Calculated properties

Compound	Symmetry	Theory	Result
orthorhombic CaIrGaSn	Amm2	r2SCAN meta-GGA	5s orbital population per Sn atom (occupied states) 1.4; mean energy of the filled tin 5s states measured from the Fermi level -7.68 eV; 5p orbital population per Sn atom (occupied states) 2.9; mean energy of the filled tin 5p states measured from the Fermi level -3.22 eV
monoclinic UB2O6	C2/c	r²SCAN+rVV10	6d orbital population per U atom (occupied states) 1.6; mean energy of the filled uranium 6d states measured from the valence band edge -2.97 eV; 5f orbital population per U atom (occupied states) 2.6; mean energy of the filled uranium 5f states measured from the valence band edge -1.43 eV; 2p orbital population per B atom (occupied states) 1.1; mean energy of the filled boron 2p states measured from the valence band edge -5.02 eV
monoclinic C11H9N3O4	P2_1/m	r²SCAN+rVV10	2p orbital population per N atom (occupied states) 3.5; mean energy of the filled nitrogen 2p states measured from the valence band edge -4.64 eV
C2H7N3O3	Pna21	r²SCAN+rVV10	2p orbital population per C atom (occupied states) 2.5; mean energy of the filled carbon 2p states measured from the valence band edge -5.63 eV; 1s orbital population per H atom (occupied states) 0.5; mean energy of the filled hydrogen 1s states measured from the valence band edge -7.62 eV; 2p orbital population per O atom (occupied states) 4.6; mean energy of the filled oxygen 2p states measured from the valence band edge -3.11 eV
monoclinic Y6AgTe3Se2	C2/m	r²SCAN+rVV10	4d orbital population per Ag atom (occupied states) 9.6; mean energy of the filled silver 4d states measured from the Fermi level -5.58 eV; 4d orbital population per Y atom (occupied states) 2.2; mean energy of the filled yttrium 4d states measured from the Fermi level -2.98 eV; 5s orbital population per Te atom (occupied states) 1.6; mean energy of the filled tellurium 5s states measured from the Fermi level -12.68 eV
tetragonal La8Si5Bi	I-4	r2SCAN meta-GGA	6s orbital population per Bi atom (occupied states) 1.5; mean energy of the filled bismuth 6s states measured from the Fermi level -10.88 eV; 6p orbital population per Bi atom (occupied states) 3.6; mean energy of the filled bismuth 6p states measured from the Fermi level -2.45 eV
triclinic C11H10BF2IN2	P-1	r²SCAN+rVV10	2p orbital population per C atom (occupied states) 2.8; mean energy of the filled carbon 2p states measured from the valence band edge -5.10 eV; 1s orbital population per H atom (occupied states) 0.7; mean energy of the filled hydrogen 1s states measured from the valence band edge -5.83 eV; 2p orbital population per B atom (occupied states) 1.1; mean energy of the filled boron 2p states measured from the valence band edge -6.98 eV
trigonal CsGaUI6	P-31c	r²SCAN+U	5f orbital population per U atom (occupied states) 2.8; mean energy of the filled uranium 5f states measured from the valence band edge -1.15 eV; 5p orbital population per I atom (occupied states) 5.3; mean energy of the filled iodine 5p states measured from the valence band edge -1.72 eV
tetragonal ordered La4Sb2.5As0.5	I-4	r²SCAN+rVV10	5p orbital population per Sb atom (occupied states) 3.6; mean energy of the filled antimony 5p states measured from the Fermi level -2.54 eV; 4s orbital population per As atom (occupied states) 1.5; mean energy of the filled arsenic 4s states measured from the Fermi level -10.61 eV; 4p orbital population per As atom (occupied states) 3.7; mean energy of the filled arsenic 4p states measured from the Fermi level -2.69 eV
monoclinic (H3O)2SiF6·2H2O	P2_1/c	r²SCAN+rVV10	2p orbital population per F atom (occupied states) 5.6; mean energy of the filled fluorine 2p states measured from the valence band edge -2.24 eV
orthorhombic ZrNb	Pmmn	r2SCAN meta-GGA	4d orbital population per Zr atom (occupied states) 3.0; mean energy of the filled zirconium 4d states measured from the Fermi level -1.42 eV; 4d orbital population per Nb atom (occupied states) 4.3; mean energy of the filled niobium 4d states measured from the Fermi level -1.55 eV
monoclinic C4H5O3F3	C2	r²SCAN+rVV10	2p orbital population per F atom (occupied states) 5.3; mean energy of the filled fluorine 2p states measured from the valence band edge -5.01 eV